Compound  Space group  Functional  Result
GeNiPr  Pnma, no. 62  DFT (r2SCAN)  root-mean-square Fermi velocity 2.48 10⁵ m/s; plasma frequency along a 2.60 eV; plasma frequency along b 3.21 eV; plasma frequency along c 2.50 eV
Al₃SiU₂  R3̄m, no. 166  DFT (r2SCAN)  root-mean-square Fermi velocity 3.83 10⁵ m/s; plasma frequency along a 3.05 eV; plasma frequency along b 3.05 eV; plasma frequency along c 3.24 eV
YNiAl3  Pnma  DFT (r2SCAN)  root-mean-square Fermi velocity 4.90 10⁵ m/s; plasma frequency along a 2.89 eV; plasma frequency along b 5.09 eV; plasma frequency along c 2.28 eV
Co₅Ga₄Mn  P4/mmm, no. 123  DFT (r2SCAN)  root-mean-square Fermi velocity 4.41 10⁵ m/s; plasma frequency along a 4.50 eV; plasma frequency along b 4.50 eV; plasma frequency along c 2.31 eV
Al₃Cu₂Er₃Ni  P6̄2m, no. 189  DFT (r2SCAN)  root-mean-square Fermi velocity 4.17 10⁵ m/s
Al₉Ni₂Sr  P6/mmm, no. 191  DFT (r2SCAN)  root-mean-square Fermi velocity 6.39 10⁵ m/s; plasma frequency along a 3.92 eV; plasma frequency along b 3.92 eV; plasma frequency along c 4.77 eV
Al₄Ir₃Mn  Pmmm, no. 47  DFT (r2SCAN)  root-mean-square Fermi velocity 5.40 10⁵ m/s; plasma frequency along a 5.14 eV; plasma frequency along b 4.24 eV; plasma frequency along c 3.30 eV
Al₅Hf₂Li  Pbam, no. 55  DFT (r2SCAN)  root-mean-square Fermi velocity 8.00 10⁵ m/s; plasma frequency along a 5.09 eV; plasma frequency along b 4.83 eV; plasma frequency along c 4.91 eV
CrAl7  Fm-3m  DFT (r2SCAN)  root-mean-square Fermi velocity 8.24 10⁵ m/s; plasma frequency along a 6.49 eV; plasma frequency along b 6.49 eV; plasma frequency along c 6.49 eV
HfCoGa  P-62m  DFT (r2SCAN)  root-mean-square Fermi velocity 2.59 10⁵ m/s; plasma frequency along a 2.20 eV; plasma frequency along b 2.20 eV; plasma frequency along c 3.26 eV
OsAl6  Cmcm  DFT (r2SCAN)  root-mean-square Fermi velocity 5.07 10⁵ m/s
Al₃MgY₅  P6₃/mcm, no. 193  DFT (r2SCAN)  root-mean-square Fermi velocity 2.44 10⁵ m/s; plasma frequency along a 1.81 eV; plasma frequency along b 1.81 eV; plasma frequency along c 2.75 eV
Ga₂GeRh₅  Pbam, no. 55  DFT (r2SCAN)  root-mean-square Fermi velocity 2.82 10⁵ m/s; plasma frequency along a 2.28 eV; plasma frequency along b 2.09 eV; plasma frequency along c 3.12 eV
ScCuAl  Amm2  DFT (r2SCAN)  root-mean-square Fermi velocity 2.61 10⁵ m/s; plasma frequency along a 2.41 eV; plasma frequency along b 2.76 eV; plasma frequency along c 3.17 eV
AlMo₃V₄  P4/mmm, no. 123  DFT (r2SCAN)  root-mean-square Fermi velocity 4.05 10⁵ m/s; plasma frequency along a 3.56 eV; plasma frequency along b 3.56 eV; plasma frequency along c 4.81 eV
Fe2Al3  I4/mmm  DFT (r2SCAN)  root-mean-square Fermi velocity 2.80 10⁵ m/s; plasma frequency along a 3.44 eV; plasma frequency along b 3.44 eV; plasma frequency along c 1.66 eV